Formula	System	Functional	Remark	Most stable charge state for E$_F$ at the valence band maximum of orthorhombic Hf$_{0.5}$Zr$_{0.5}$O$_2$ [e]	Lowest-energy charge state with the Fermi level at the conduction-band minimum of orthorhombic Hf$_{0.5}$Zr$_{0.5}$O$_2$ [e]
interstitial-type H defect near the interface of an orthorhombic Hf$_{0.5}$Zr$_{0.5}$O$_2$(100) layer on non-crystalline Al$_2$O$_3$	3.6 Å deep in the amorphous Al$_2$O$_3$ measured from interface #1, number of bonds: 1 to O for charge +1 e, 2 to Al for charge -1 e	TASK	one site in one model; shallow levels aren't counted; includes a wider rearrangement of the stack	1	-1
O vacancy with 2 N in place of 2 O beside it near the interface of orthorhombic Hf0.5Zr0.5O2(100) on amorphous SiO2	within orthorhombic-phase Hf$_{0.5}$Zr$_{0.5}$O$_2$ at a distance of 0.7 Å from interface 1	HSE06	one site in one model; shallow levels aren't counted; involves a charge at which two N have bonded as N2 or its anion; the defect moves or rebonds away from this site; includes a wider rearrangement of the stack; its depth differs with its charge	6	0.00